First-principles data

Task: estimate the LAK on r2SCAN geometries result for an H atom (neighbours Zn at 1.76 Å (which has 3 O), In at 1.97 Å (5 O); nearest O at 2.72 and 2.75 Å) at an O vacancy holding one H (charge +1; as H on metal; the missing O was bonded to 1 In and 3 Zn; nearest metals Zn at 1.7 Å, In at 2.2 Å, Zn at 2.4 Å, Zn at 2.5 Å and In at 3.3 Å) in amorphous In-Zn mixed oxide with a molar In-to-Zn ratio of 1:1 (remark: such values missed their lab check, which had only other elements; a learned potential made the glass).
Answer: quadrupole coupling C_Q of ²H 0.055 MHz and field-gradient asymmetry η 0.17

Q: What does harmonic transition-state theory on r2SCAN+rVV10//rev-vdW-DF2 give for the reaction Zn(C2H5)2F* + MoO2F* → MoO2(C2H5)F* + Zn(C2H5)F* on Mo(110) (remark: the same calculation in rev-vdW-DF2 missed its lab check on barriers; a bond is so stretched that an adsorbate may be little more than its pieces; the barrier may be far too high, as the path may not begin at the reactant's lowest pose; only an estimate, as no saddle converged)?
A: The log10 of the forward rate constant in s⁻¹ (200 °C, per site at unit coverages) is -1.4, the log10 of the forward rate constant in s⁻¹ (300 °C, per site at unit coverages) is 1.1 and the log10 of the forward rate constant in s⁻¹ (400 °C, per site at unit coverages) is 2.9.

Task: estimate the harmonic transition-state theory on rev-vdW-DF2 result for the reaction Ni(tmeda)* → Ni(CH3N(CH2)CH2CH2N(CH3)CH3)* + H* on Ni/Si-terminated NiSi(111) (tmeda: tetramethylethylenediamine) (remark: this method missed its lab check on barriers).
Answer: log10 of the forward rate constant in s⁻¹ (200 °C) 0.4, log10 of the forward rate constant in s⁻¹ (300 °C) 2.9, log10 of the forward rate constant in s⁻¹ (400 °C) 4.6 and log10 of the backward rate constant in s⁻¹ (300 °C, per site at unit coverages) -1.4

Q: What does rev-vdW-DF2 give for the surface reaction MoO(OH)Cl2_ads → MoOCl2_ads + OH_ads on Mo3Si(110), Si termination (remark: this method puts whole depositions too far uphill)?
A: The reaction energy (each species adsorbed separately) is 0.00 eV.

Task: estimate the ωB97X-D3(BJ) result for the product complex of the gas-phase ligand exchange TiCpCl3 + Al(CH3)3 → Ti(CH3)CpCl2 + Al(CH3)2Cl (singlet state).
Answer: Ti-Cl distance (bond that the reaction breaks) 2.56 Å, Ti-Cl Mayer bond order (bond that the reaction breaks) 0.56, Al-C distance (bond that the reaction breaks) 4.34 Å, Al-C Mayer bond order (bond that the reaction breaks) 0.00, Ti-C distance (bond that the reaction forms) 2.09 Å and Ti-C Mayer bond order (bond that the reaction forms) 1.18

Q: What does harmonic transition-state theory on r2SCAN+rVV10//rev-vdW-DF2 give for IrF* dissociation to Ir* and F* on Ir(211) at a preadsorbed H coverage of 5.5 nm⁻² (simulation cell of 1.09 nm² in the surface plane) (remark: the same calculation in rev-vdW-DF2 missed its lab check on clean surfaces' barriers)?
A: The log10 of the forward rate constant in s⁻¹ (200 °C) is 1.4, the log10 of the forward rate constant in s⁻¹ (300 °C) is 3.3, the log10 of the forward rate constant in s⁻¹ (400 °C) is 4.6 and the log10 of the backward rate constant in s⁻¹ (300 °C, per site at unit coverages) is 10.9.

Task: estimate the PBEsol result for wurtzite GaN with Sc on 25% of the cation sites ((0001) film at +2% biaxial strain, one quasi-random Ga36Sc12N48 cell, single domain) (remark: not checked against measurements).
Answer: piezoelectric constant e33 2.07 C/m², piezoelectric constant e31 -0.39 C/m², piezoelectric constant e15 -0.16 C/m² and piezoelectric constant e31,f of a clamped film -1.42 C/m²

Task: estimate the r2SCAN+rVV10 result for an F atom (in C4F6; bonded to C; F-C 1.31 Å; one of 2 alike) of reacted hexafluorobutadiene (inserted into a surface Si-O bond) on dried amorphous SiO2, with strained, exposed Si and 1.4 free OH per nm² (coverage 0.69 per nm²) (remark: one small patch, and a learned potential made the glass; the surface is metastable, as it has a lower form; other products may be lower).
Answer: height above the adsorbate-free surface's top heavy atom 2.4 Å

Q: What does HSE06 on r2SCAN geometries give for an O atom (bonded to 1 Ga and 2 Zn at 1.83 to 1.98 Å) in amorphous InGaZnO_x (In/Ga/Zn molar ratio 1/1/2) (melt-quench model no. 2, without defects) (remark: such values missed their lab check; a learned potential made the glass)?
A: The quadrupole coupling C_Q of ¹⁷O is 4.42 MHz.

Q: What does ωB97X-D3(BJ) give for gaseous SiFI2⁻ (singlet, anion of: fluorodiiodosilyl radical)?
A: The harmonic wavenumber (mode 1 of 6 in ascending order) is 68 cm-1, the harmonic wavenumber (mode 2 of 6 in ascending order) is 156 cm-1, the harmonic wavenumber (mode 3 of 6 in ascending order) is 182 cm-1, the harmonic wavenumber (mode 4 of 6 in ascending order) is 297 cm-1, the harmonic wavenumber (mode 5 of 6 in ascending order) is 327 cm-1 and the harmonic wavenumber (mode 6 of 6 in ascending order) is 758 cm-1.

Task: estimate the r2SCAN+rVV10 result for the reaction Si-O + NH3 → Si-NH2 + H-O of one molecule with one Si-O bond in OSG network (SiCOH) of composition Si32C16O48H32 whose bridging units are 25% CH2 (single typical site, bond length 1.62 Å, target Si coordination: 4 O, leaving O coordination: 2 Si, bond angle at O: 136°, molecule alongside but not yet reacted) (remark: the glass is a bond-switching model).
Answer: Bader charge of the attacked Si 3.26 e, Bader charge of the leaving O -1.64 e, Bader charge of the molecule's N -1.24 e and Bader charge of the transferred H 0.42 e

Task: estimate the collision-limit rate theory on PBE0-D3(BJ)//ωB97X-D3(BJ) result for the exchange reaction YCl3(g) + BH3(g) → YHCl2(g) + BH2Cl(g) (remark: not checked against measurements; no saddle was found, and the real rate may be far lower; the pair may be trapped as a complex).
Answer: log10 of an upper bound on the rate constant in cm³ molecule⁻¹ s⁻¹ (100 °C, high-pressure limit) -26.1, log10 of an upper bound on the rate constant in cm³ molecule⁻¹ s⁻¹ (200 °C, high-pressure limit) -22.2, log10 of an upper bound on the rate constant in cm³ molecule⁻¹ s⁻¹ (300 °C, high-pressure limit) -19.6 and log10 of an upper bound on the rate constant in cm³ molecule⁻¹ s⁻¹ (400 °C, high-pressure limit) -17.8

Task: estimate the scalar-relativistic r2SCAN result for an isolated pair of neutral B and O atoms (lowest electronic state found).
Answer: energy of the next electron configuration found above the lowest (0.05 Å apart) 0.72 eV, energy of the next electron configuration found above the lowest (0.3 Å apart) 0.95 eV, energy of the next electron configuration found above the lowest (0.35 Å apart) 0.88 eV and energy of the next electron configuration found above the lowest (0.4 Å apart) 0.92 eV

Q: What does LDA on r2SCAN+rVV10 geometries give for ferroelectric t-BaTiO3(001) (P4mm) between (001)-oriented palladium plates with no voltage across them (17 cation planes thick, ending in TiO2, fcc Pd strained to fit the film, abrupt single-domain model) (remark: the same calculation in HSE06 missed its lab check; carriers spilled into the film in r2SCAN+rVV10, so barriers and fields reflect a pinned band edge, not the interface)?
A: The electron barrier (interface that the polarization points away from) is 0.27 eV, the electron barrier (interface that the polarization points toward) is -0.26 eV, the hole barrier (interface that the polarization points away from) is 1.49 eV and the hole barrier (interface that the polarization points toward) is 2.02 eV.

Task: estimate the HSE06 result for the H2O/2OH defect from one additional water molecule in amorphous In-Ga-Zn-O (cation composition 2:3:1) (at a site beside a void where it rests at charge 0 as two hydroxyls, with O bonded to Zn at 2.03 Å, In at 2.17 Å, In at 2.49 Å, and O bonded to Zn at 2.00 Å, In at 2.18 Å, In at 2.29 Å, Fermi level at the conduction band minimum, against water vapour) (remark: a learned potential made the glass; not checked against measurements, and a related check on crystals missed; without dispersion; one site in one model).
Answer: formation energy (charge 0) -1.08 eV

Task: estimate the PBE0-D3(BJ) on r2SCAN+rVV10 geometries result for the reaction Si-CH3 + H2S → Si-SH + CH4 of one molecule with one Si-CH3 bond in Si27C18O45H54 supercell representing low-k OSG (SiCOH) with 2 terminal methyls per 3 Si (for one 1.83 Å Si–C bond selected for low transition-state energy, attacked Si coordinated by 3 O and 1 C, leaving C by 3 H and 1 Si, at 111°, 111° and 111° to the breaking bond) (remark: barely checked against measurements; the glass is a bond-switching model; probably about 0.2 eV too low, to judge by coupled cluster on molecules).
Answer: transition-state energy (relative to the free gas and the empty glass) 2.04 eV and activation barrier (from the molecule's lowest state beside the bond) 2.24 eV

Q: What does r2SCAN-D4//ωB97X-D3(BJ) give for gaseous SbH2(SH) (name: dihydrido(sulfanyl)antimony) (remark: not checked against measurements)?
A: The vertical ionization energy is 9.41 eV, the adiabatic ionization energy is 8.83 eV, the adiabatic electron affinity is 0.61 eV and the anion vertical detachment energy is 1.29 eV.

Q: What does r2SCAN give for an extra Rh atom in amorphous Ti42C17N41 (relaxed from the largest voids, mean over sites) (remark: a learned potential made the glass)?
A: The Bader charge of Rh (at rest) is 0.05 e, the Bader volume of Rh (at rest) is 17.6 Å³, the magnetic moment of Rh (at rest) is 0.0 μB and the distance from Rh to its nearest atom (at rest) is 2.04 Å.

Task: estimate the PBE0-D3(BJ)//ωB97X-D3(BJ) result for gaseous Rh(PF3)⁻ (singlet, anion of: (trifluorophosphine)rhodium).
Answer: electronic energy of the triplet relative to the singlet 0.50 eV

Task: estimate the LAK on r2SCAN geometries result for an O atom (bonded to 1 In, 2 Ga and 1 Zn; 2.93 Å from the defect) at an O vacancy (charge 0; the missing O was bonded to 1 In, 1 Ga and 1 Zn; nearest metals Ga at 1.4 Å, Zn at 1.6 Å, In at 2.4 Å, Ga at 3.1 Å and In at 3.4 Å) in amorphous InGaZnO_x (In/Ga/Zn molar ratio 1/3/2) (remark: such values missed their lab check; a learned potential made the glass).
Answer: quadrupole coupling C_Q of ¹⁷O 2.97 MHz

Q: What does rev-vdW-DF2//r2SCAN+rVV10 give for the reaction N-H* + SiMe3(NMe2) → N-SiMe3* + HNMe2 (first ligand exchange) on AlN(10-10), with one NH2 on each top Al and one H on each top N (0.93 nm² cell) (remark: not checked against measurements)?
A: The adsorption energy before reaction (negative if bound) is -0.50 eV, the reaction energy (from the separated reactants to the separated products) is -0.14 eV, the reaction energy (from the separated reactants to the adsorbed products, before desorption) is -0.50 eV and the desorption energy of the gaseous product is 0.36 eV.

Task: estimate the transition-state theory on ωB97M-V//r2SCAN+rVV10 with a CCSD(T) cluster correction result for the reaction GaCl3(g) + H* → GaCl2* + HCl(g) (exchange with a surface group; the two bonds swap partners) at a surface Si atom on H/Si(111) (1.15 nm² slab cell) (remark: not checked against measurements).
Answer: log10 of the rate constant of crossing the barrier in s⁻¹ (from the adsorbed state, 800 °C) 5.8 and log10 of the rate constant of crossing the barrier in s⁻¹ (from the adsorbed state, 1000 °C) 7.0

Task: estimate the transition-state theory on r2SCAN+rVV10 result for the reaction N-H* + MoOF4 → N-MoOF3* + HF at a full inhibitor layer of acetic acid (bound by AcOH + NH2* → C2H3O2* + NH3; 4.3 per nm²) on amorphous Si3N4 with surface densities of 4.3 NH2 and 4.3 NH per nm² (1.16 nm² slab cell, gas phase at 10 Pa) (remark: not checked against measurements; its edge-sharing tetrahedra may be unusually reactive; one patch of a glass that a learned potential made; the slab has a lower form; with estimated vibrations).
Answer: Arrhenius activation energy of desorption of the gaseous product (400 °C) 0.53 eV, log10 of the prefactor of desorption of the gaseous product in s⁻¹ (400 °C) 14.2 and log10 of the rate constant of desorption of the gaseous product in s⁻¹ (400 °C) 10.2

Q: What does optB88-vdW//rev-vdW-DF2 give for the reaction Al(EtCp)Cl* → Al(EtCp)* + Cl* on Al-terminated RuAl(100) (remark: this method puts whole depositions too far uphill)?
A: The reaction energy (each species adsorbed separately) is 0.38 eV.